DFT results

compound, symmetry, functional, theoretical lowest direct bandgap [eV]
Be₂Ge₂P₃Sb, "C2, No. 5", PBEsol, 0.682